{"compound": "Nb4Mo", "space_group": "I4/m, No. 87", "system": "-0.5% biaxial strain in the (001) plane", "method": "PET-OMAD-S (machine-learned potential)", "cell volume per atom [Å³/atom]": 17.0}